At the HSEsol level, monoclinic niobium hydride (Nb2H) (#12) shows a theoretical Eg of 0.00 eV.
At the AM05 level, Ca2O2Cl3 (C2/m) shows a theoretical Eg of 0.00 eV.
According to hybrid DFT (HSE06), trigonal Hf2NbSe2Te4 (#156) has a theoretical Eg of 0.00 eV.
According to r²SCANh, monoclinic Ca6Se3O2 (#12) ((001) plane strained biaxially by -0.5%) has a theoretical Eg of 0.69 eV.